Simulation summary

trigonal MnNi2Pt9 (P-3m1) by GGA-PBEsol → MnPt3–NiPt3 mixing energy (Pm-3m endmembers as reference) 6.556 meV atom⁻¹, Poisson's ratio (Hill) 0.331, longitudinal wave velocity of the polycrystalline aggregate 4.585 km s⁻¹, transverse elastic wave velocity in the polycrystal 2.306 km s⁻¹, Debye characteristic temperature from elastic data 318.1 K